Simulation summary

We ran r2SCAN+rVV10 on K₂PrI₅ (space group Pnma, no. 62) and found that its ΔHf is -1.7 eV atom⁻¹.